{"formula": "gallium zinc oxide (amorphous, 1 Ga per 2 Zn)", "case": "Zn atom (neighbours O at 1.91, 2.03 and 2.05 Å; H at 1.66 Å; nearest metal Zn at 2.55 Å; 1.66 Å from the defect) at an O vacancy holding two H (charge 0; as two H on metals; the missing O was bonded to 1 Ga and 3 Zn; nearest metals Ga at 1.7 Å, Zn at 2.2 Å, Zn at 2.4 Å, Zn at 2.5 Å and Zn at 3.3 Å)", "xc": "LAK on r2SCAN geometries", "remark": "such values missed their lab check; a learned potential made the glass; includes a lasting rearrangement of the glass", "⁶⁷Zn quadrupole coupling constant (C_Q) [MHz]": -21.5, "quadrupole asymmetry parameter η": 0.67}
{"formula": "interstitial O near the interface of amorphous SiO2 on amorphous InGaZnO4", "case": "1.8 Å into the amorphous SiO2 from interface 1, bonded to 2 Si at charge +2, bonded to 2 Si at charge -2", "xc": "HISS", "remark": "one site in one model; includes a wider rearrangement of the stack; the defect moves or rebonds away from this site; not converged with the cell's size; an unsure charge correction; its depth differs with its charge; the same calculation in HSE06 missed its lab check", "effective U for charge state +1 [eV]": -0.60}
{"formula": "θ-Al2O3", "sg": "C2/m", "case": "vacancy of Al, on the Al site with 4 O neighbours at a mean 1.77 Å, net spin 2 μB at charge -1 and 1 μB at charge -2, in a metastable form at charge -1", "xc": "r2SCAN meta-GGA", "remark": "from an extrapolated curve; such values missed their lab check", "structural relaxation energy of the q = -1 state from the atomic positions of the q = -2 state [eV]": 0.71, "S (q = -1, from the q = -2 geometry)": 11}
{"formula": "bare Pt(111) surface", "case": "ordered monolayer of the carboxylic acid C19H38O2 (R-COOH → RCOO* + ½ H2, R = octadecyl), 5 molecules/nm², 1 per cell", "xc": "rev-vdW-DF2", "remark": "this kind of calculation missed its lab check; such changes were mostly too negative", "work function change upon coating [eV]": -2.19}
{"formula": "bixbyite In2O3", "case": "F_i–Hf_In pair, charge +1, spin 1/2, on the In site with 6 O at a mean 2.19 Å, about C1 symmetry, nucleus: In with 6 O at 2.11 to 2.24 Å, 4.61 Å from the atom with the most spin", "xc": "PBEsol on HSE06 geometries", "remark": "a lower, rearranged state exists", "e²Qq/h of ¹¹⁵In [MHz]": 102, "atomic spin population (Voronoi partitioning) [electrons]": 0.002}
{"formula": "MgO:Zn (rock salt, 1 Zn_Mg in 16 f.u.)", "case": "vanishing stress tensor", "xc": "HSE06 on r2SCAN+rVV10 geometries", "remark": "not checked against measurements", "total energy referenced to 0.937 NaCl-type MgO plus 0.063 wurtzite-type ZnO [meV per formula unit]": 14.8}
{"formula": "Cl-doped MgZnO2 (Pmc2₁) with 1.56% of the O sites replaced by Cl (6.6×10²⁰ cm⁻³)", "case": "ordered alloy, periodic array of neutral dopants, site beside 2 Mg and 2 Zn, at the undoped r2SCAN lattice, site symmetry m", "xc": "r2SCAN meta-GGA", "remark": "not checked against measurements; another form is close in energy, and other methods may prefer it", "(E_F − E_CBM)_SOC − (E_F − E_CBM)_noSOC for the rigid-band pristine host with the same number of electrons [eV]": 0.000}
{"formula": "OH⁻-mediated Ge–Si bond scission in the SiGe model cluster GeH2(SiH3)-SiH3 in water", "case": "explicit solvation by 6 extra waters, 1 molar etchant, direct channel, not via an adduct", "xc": "r2SCAN-D4/SMD//B3LYP-D4", "remark": "this method missed its lab check", "G_rel of the reactant complex (RC) at 25 °C, with the infinitely separated reactants set to zero [kJ mol⁻¹]": 31.6, "relative free energy of the post-cleavage intermediate carrying a new group on its center (25 °C, sum of isolated reactants set to zero) [kJ mol⁻¹]": 108.8, "free energy of the hydrogen-transfer transition state TS2 with respect to the isolated reactants at 25 °C [kJ mol⁻¹]": 110.5, "free energy of the product complex with respect to the isolated reactants at 25 °C [kJ mol⁻¹]": 21.7}
{"formula": "ZnSe:I (F-43m, [I] = 1.4×10²¹ cm⁻³, 6.25% of the Se sublattice)", "case": "neutral dopants in a periodic supercell, undoped r2SCAN lattice parameters, without SOC", "xc": "TASK on r2SCAN geometries", "remark": "the same calculation in HSE06 missed its lab check", "theoretical energy gap change of the dopant-free host with an equal number of excess electrons in a homogeneous neutralizing background [eV]": -0.075}
{"formula": "H diffusion along the Σ7 (21-30)[0001] symmetric tilt grain boundary in hcp Ru", "xc": "DFT (PBEsol)", "remark": "the same calculation in r2SCAN missed its lab check", "activation energy for migration of interstitial H along [0001] [eV]": 0.20, "activation energy for migration of interstitial H along [4-510] [eV]": 1.07}
{"formula": "bare Ir(111)", "case": "ordered monolayer of the carboxylic acid C7H5F9O2 (R-COOH → RCOO* + ½ H2, R = 1H,1H,2H,2H-perfluorohexyl), 3.14 molecules per nm², 2 per cell", "xc": "rev-vdW-DF2", "remark": "this kind of calculation missed its lab check; such changes were mostly too negative", "work function change upon coating [eV]": 0.05}
{"formula": "Al3Ir", "sg": "No. 194", "case": "freestanding (10-10) thin film (t = 0.83 nm), 7 atomic planes, both outermost planes Al, [0001] transport at 300 K", "xc": "PBEsol on rescaled r2SCAN geometries", "remark": "not checked against measurements", "Sharvin conductance per unit width [G₀/nm]": 1.80, "ballistic Landauer conductance per cross-sectional area G/A [×10¹⁵ S/m²]": 0.168, "per-area ballistic conductance ratio (G/A)/(G/A)_bulk": 0.427, "conductivity relative to bulk at the same constant relaxation time": 0.260}
{"formula": "2-atom Sn cluster on clean Ge(100), p(2×2) asymmetric-dimer reconstruction", "case": "lowest total energy among the structures sampled, no cluster-surface reaction", "xc": "rev-vdW-DF2", "remark": "the same calculation in r2SCAN+rVV10 missed its lab check; the program warned about an electronic state", "per-atom atomisation energy of the adsorbed cluster into gas-phase atoms, leaving the clean slab [eV]": 3.36}
{"formula": "monoclinic HfO2", "case": "Nb_Hf–Ca_Hf pair, charge -2, spin 1/2, about C1 symmetry, nucleus: O with 1 Nb at 2.03 Å and 2 Hf at 2.06 to 2.11 Å, 2.03 Å from the atom with the most spin", "xc": "HSE06 hybrid DFT", "remark": "the sign means little, as η is near 1", "¹⁷O quadrupolar coupling constant C_Q [MHz]": 1.63, "η": 0.97}
{"formula": "β-Ga2O3", "sg": "No. 12", "case": "V_O–C_O pair, on O bonded to 3 Ga at 1.91 Å on average and O bonded to 4 Ga at 2.01 Å on average, magnetization 0 μB per cell at charge +2 and 1 μB per cell at charge +1, not the lowest-energy form at charge +2", "xc": "HSE06 hybrid DFT", "remark": "one charge is never the lowest (negative U); such energies were too low in their lab check", "E_em for electron capture at q = +2 (vertical, if radiative) [eV]": 1.47, "vertical optical ionization energy, electron to the conduction band, initial charge state +1 [eV]": 3.34}
{"formula": "x = 1.5 composition of a-SiOₓ modeled by Si44O66", "case": "reaction Si-Si + H2 → Si-H + H-Si of one molecule with one Si-Si bond, site-averaged over 2 representative bonds", "xc": "PBE0-D3(BJ) on r2SCAN+rVV10 geometries", "remark": "barely checked against measurements; the glass is a bond-switching model; probably about 0.2 eV too low, to judge by coupled cluster on molecules", "relative TS energy ΔE_TS (w.r.t. the gas-phase reactant and guest-free glass) [eV]": 2.26, "activation barrier ΔE‡ referenced to the molecule's most stable precursor state at the bond [eV]": 2.21}
{"formula": "CH3CHC_ads → CH2CHC_ads + H_ads on silicon-terminated Mo5Si3(110)", "xc": "harmonic transition-state theory on RPBE//rev-vdW-DF2", "lg(k_fwd/s⁻¹) at 200 °C": 1.9, "lg(k_fwd/s⁻¹) at 300 °C": 3.8, "lg(k_fwd/s⁻¹) at 400 °C": 5.2, "log10 k_b (s⁻¹ per site, unit coverages) at 300 °C": 4.7}
{"formula": "zinc-blende GaP", "sg": "F-43m", "case": "Ga on P's site, net spin 1 μB at charge -1 and 0 μB at charge -2", "xc": "r2SCAN meta-GGA", "remark": "such energies were too low in their lab check", "E_em for electron capture at q = -1 (vertical, if radiative) [eV]": 0.64, "vertical optical ionization energy, electron to the conduction band, initial charge state -2 [eV]": 1.10, "vertical transition energy for radiative hole capture, initial charge state -2 [eV]": 0.75, "vertical hole photoionization energy of the defect in charge state -1 [eV]": 1.21}
{"formula": "amorphous 4:1:1 indium-gallium-zinc oxide", "case": "In atom (bonded to 6 O at 2.08 to 2.54 Å), undefected host, quenched structure no. 7", "xc": "HSE06 on r2SCAN geometries", "remark": "such values missed their lab check, which had only other elements; a learned potential made the glass", "¹¹⁵In C_Q [MHz]": 214}
{"formula": "amorphous In-Ga oxide (In:Ga = 1:2)", "case": "O atom (bonded to 1 In and 2 Ga; 3.91 Å from the defect) at an O vacancy (charge +2; the missing O was bonded to 3 Ga; nearest metals Ga at 2.0 Å, Ga at 2.1 Å, Ga at 2.2 Å, In at 3.2 Å and Ga at 3.7 Å)", "xc": "HSE06 on r2SCAN geometries", "remark": "such values missed their lab check; a learned potential made the glass; includes a lasting rearrangement of the glass", "oxygen-17 quadrupolar coupling C_Q [MHz]": 5.51}
{"formula": "low-cristobalite SiO2(101) carrying 4.9 single silanol (≡Si–OH) sites per nm²", "case": "etch step (*O)SiF3 + HF(g) + NH3(g) → *OH + NH3(g) + SiF4(g) (HF breaking the last Si-O back bond, with NH3 as the proton's relay), simulation cell of 1.63 nm²", "xc": "r2SCAN+rVV10", "remark": "not checked against measurements", "reaction energy from separated reactants to separated products [eV]": 0.05, "reaction energy ΔE at the most favourable site found (isolated reactants to isolated products) [eV]": -0.03, "energy of the adsorbed products relative to the separated reactants [eV]": -1.16, "total desorption energy of the two gaseous products [eV]": 1.21}
{"formula": "diffusion of the interstitial C along the coincidence interface of NiAl(110) with Si-terminated 3C-SiC(111)", "case": "10:14 coincidence cell, rotation angle 10.9°, SiC strained by 1.4% and -0.6%", "xc": "DFT (PBEsol)", "remark": "the same calculation in r2SCAN missed its lab check; an idealized interface", "barrier height for diffusive migration along [001] [eV]": 2.12, "barrier height for diffusive migration along [1-10] [eV]": 1.84, "excess migration barrier over bulk for the easiest direction [eV]": 1.42, "migration barrier in the easiest direction minus the bulk's, plus the segregation energy [eV]": -0.62}
{"formula": "α-Ta", "case": "V_Ta–Zn_Ta pair, lowest-energy structure on the migration pathway", "xc": "r2SCAN meta-GGA", "remark": "a rival form or path lies close; the same calculation in PBEsol missed its lab check", "defect relaxation volume [Å^3]": -12.2}
{"formula": "Si", "case": "C_Si–Au_Si pair, energetically preferred configuration in each charge state", "xc": "HSE06 hybrid DFT", "(+1/0) charge transition level above the VBM [eV]": 0.26, "d(E_T − E_V)/dp, +1/0 level [meV/GPa]": -1, "pressure coefficient of E_C − ε(+1/0) [meV/GPa]": -17}
{"formula": "freestanding ZrO2 membrane with (101) faces and 6 cation layers, derived from the tetragonal P42/nmc polymorph", "case": "indices based on a 3.6 × 3.6 × 5.2 Å cell, adsorbate-free, 1 Hf on the Zr sublattice per 45 Å² cell, dopants at surface cation sites", "xc": "r2SCAN+rVV10", "remark": "not checked against measurements", "mean effective co-ordination number of hafnium": 6.0, "avg. bond length (Hf) [Å]": 2.143, "⟨q_Bader⟩ of Hf [e]": 2.64, "avg. bond-vector change (far from dopants) [Å]": 0.01}
{"formula": "wurtzite GaN", "sg": "P63mc", "case": "Ag on Ga's site, charge -1, spin 1/2, about C3v symmetry, nucleus: Ga with 4 N at 1.95 to 1.96 Å, 7.3 Å from the atom with the most spin", "xc": "HSE06 hybrid DFT", "remark": "the isotropic part lacks core polarization", "principal value of A(⁶⁹Ga) closest to zero [MHz]": 8.56, "middle principal value of A(⁶⁹Ga) by magnitude [MHz]": 8.56, "largest-magnitude principal value of the ⁶⁹Ga hyperfine tensor [MHz]": 11.2}
{"formula": "third transition state in the aqueous cleavage of the Si-N bond of Si(OSiH3)(NH2)2-NHSiH3 (a cluster model of silicon oxynitride) by two HF", "case": "3 further explicit waters, etchant at 1 mol/L, its parts already together, associative path; at this point: Si-O forms", "xc": "ωB97M-V/SMD//B3LYP-D4", "Wiberg bond index (WBI) for the Si-N bond to the departing group": 0.77, "net atomic charge of the silicon centre from intrinsic atomic orbitals [e]": 1.86, "IAO charge q(N) of the leaving atom [e]": -1.20, "Wiberg bond index (WBI) for the incipient Si–O bond": 0.04}
{"formula": "monoclinic ZrO2", "sg": "No. 14", "case": "V_O–Si_Zr pair, charge 0, at a 3-fold site of O, C1 symmetry, atom: the defect's Si, with 3 O as neighbours", "xc": "HSE06 at r2SCAN's lattice", "ω_E (stiffest axis, all other atoms clamped) [1/cm]": 497}
{"formula": "amorphous In-Ga-Zn oxide (In:Ga:Zn = 1:3:6)", "case": "nearest metal to an H on metal at an O vacancy holding two H (charge 0)", "xc": "r2SCAN meta-GGA", "remark": "such values missed their lab check; a learned potential made the glass", "⁶⁷Zn nuclear quadrupole coupling constant C_Q (mean absolute value, 7 sites with Zn in that position) [MHz]": 30.0, "⁶⁷Zn C_Q magnitude (min of 7 Zn sites) [MHz]": 13.1, "largest absolute ⁶⁷Zn quadrupole coupling constant C_Q among 7 sites occupied by Zn [MHz]": 44.8, "site-to-site variation in the absolute ⁶⁷Zn quadrupole coupling constant C_Q (1σ, 7 zinc sites) [MHz]": 11.0}
{"formula": "InGaZnO4", "sg": "No. 10", "case": "V_Ga–W_In pair, ordered-cation cell, In site, coordination number 6 (O), d_avg = 2.19 Å, M = 0 μB (q = 0), M = 1 μB (q = -1), metastable at q = 0", "xc": "HISS + one-dimensional multiphonon theory with HSE06 coupling", "remark": "the same atoms are lower as another defect; such values missed their lab check badly, and real capture can be far faster", "direct NMP electron capture cross section, 300 K, charge state 0 [cm²]": 3.4e-15}
{"formula": "amorphous 1:4:1 indium-gallium-zinc oxide", "case": "O atom (bonded to 1 In, 1 Ga and 1 Zn; 3.18 Å from the defect) at an O vacancy (charge 0; the missing O was bonded to 1 Ga and 2 Zn; nearest metals Zn at 1.5 Å, Ga at 1.7 Å, Zn at 1.9 Å, Ga at 3.2 Å and In at 3.6 Å)", "xc": "r2SCAN meta-GGA", "remark": "not checked against measurements; a learned potential made the glass; includes a lasting rearrangement of the glass; with the core hole its sign may differ", "initial-state O 1s core-level binding energy shift relative to the O average in the defect-free film [eV]": -0.55, "O 1s binding energy shift in the initial-state approximation, relative to the same atom without the defect [eV]": 0.14}
{"formula": "HfSiO4", "sg": "I41/amd", "case": "interstitial Fe, in the lowest form on its migration path", "xc": "DFT (PBEsol)", "remark": "the supercell may bias an open shell's anisotropy; not checked against measurements", "P_min (q = +3, E_F at VBM), lowest principal value of the elastic dipole tensor P_ij (P > 0 for expansion) [eV]": 12.5, "median eigenvalue of P_ij for q = +3 and E_F = E_v (positive = lattice expansion) [eV]": 12.8, "largest elastic dipole eigenvalue at charge +3, Fermi energy at the valence-band maximum (positive if the lattice expands) [eV]": 21.6}